DFT results

| crystal | system | theory | remark | result |
|---|---|---|---|---|
| bare Mo(110) slab | one impact of a neutral 25 eV Ar atom, incident along the normal, on a line that passes 1.56 Å from Mo at the top and 1.68 Å from Mo at the top, slab at 0 K, depths below the host's highest atom, negative above it | r2SCAN molecular dynamics | one trajectory, not a mean | kinetic energy of the slab (at 493.4 fs) 5.42 eV |
| monoclinic-phase HfO2(-111) without adsorbates | one impact of a neutral 25 eV Ar atom, incident along the normal, on a line that passes 0.80 Å from O 1.2 Å below the top and 1.59 Å from Hf 1.2 Å below the top, slab at 0 K, depths below the host's highest atom, negative above it | r2SCAN molecular dynamics | one trajectory, not a mean | kinetic energy of the slab (at 1.2 fs) 0.00 eV; kinetic energy of the slab (at 7.1 fs) 0.00 eV; kinetic energy of the slab (at 13 fs) 0.00 eV; kinetic energy of the slab (at 19 fs) 0.03 eV; kinetic energy of the slab (at 25.3 fs) 0.88 eV; kinetic energy of the slab (at 33.5 fs) 7.20 eV |